Calculated properties

1. ordered ScZrSb0.5As0.5 (I4mm): r²SCAN 11 component of the elastic stiffness tensor in Voigt notation 126 GPa, 12 component of the elastic stiffness tensor in Voigt notation 81.9 GPa, 13 component of the elastic stiffness tensor in Voigt notation 56.4 GPa, 33 component of the elastic stiffness tensor in Voigt notation 199 GPa, 44 component of the elastic stiffness tensor in Voigt notation 52.4 GPa, 66 component of the elastic stiffness tensor in Voigt notation 59.9 GPa
2. Ag2O3Sr (Pmmn): r²SCAN Ag-4d N(EF) per eV per Ag atom 0.27, Sr-4d N(EF) per eV per Sr atom 0.027, O-2p N(EF) per eV per O atom 0.26
3. AgBSe2 (C2/c): r²SCAN 11 component of the elastic stiffness tensor in Voigt notation 83.8 GPa, 12 component of the elastic stiffness tensor in Voigt notation 26.9 GPa, 13 component of the elastic stiffness tensor in Voigt notation 60.4 GPa, 22 component of the elastic stiffness tensor in Voigt notation 51.9 GPa, 23 component of the elastic stiffness tensor in Voigt notation 25.7 GPa, 33 component of the elastic stiffness tensor in Voigt notation 98.0 GPa
4. 3R-lithium titanium disulfide (R-3m): r²SCAN principal component of the electric field gradient at the lithium site 0.00 ×10²¹ V/m², principal component of the electric field gradient at the titanium site -1.22 ×10²¹ V/m², η of the EFG at Ti 0.00, Ti NQCC (absolute value) 7.28 MHz, highest Ti NQR frequency 1.56 MHz, principal component of the electric field gradient at the sulfur site -0.50 ×10²¹ V/m²
5. ordered RbNaSe0.5S0.5 (P4mm): r2SCAN+rVV10 shifted to the HSE06 gap long-wavelength refractive index 1.89, high-frequency dielectric constant 3.59, real part of the complex refractive index at 589 nm 1.97, long-wavelength Δn 0.026, refractive-index anisotropy at 589 nm 0.030, Abbe no. 15
6. NiSiZr2 (Amm2): r²SCAN L* value 77, a* coordinate in CIELAB color space 4, yellowness (b*) 8, metric chroma C*ab 9
7. cadmium telluride (R-3m): r2SCAN+rVV10 E(VB) − E(VB−1) 0.00 eV
8. AsPS3 (Ima2): r2SCAN+rVV10 closest P–S contact distance 1.93 Å, closest As–S contact distance 2.30 Å
9. Ir3PY (I4mm): r²SCAN Y-4d N(EF) per eV per Y atom 0.23, Ir-5d N(EF) per eV per Ir atom 0.59, P-3p N(EF) per eV per P atom 0.16
10. Cl2Co2O3Se (P2_1/m): HSE06 max abs(m) in Co atomic spheres 2.61 μB
11. N2ScV (R-3m): HSE06 calculated lowest direct bandgap 1.44 eV
12. Hf4Ni3Pt (Pmm2): r²SCAN DOS(EF) (with SOC) 0.55 per eV per atom, cohesive energy Ec including the spin-orbit interaction 6.04 eV atom⁻¹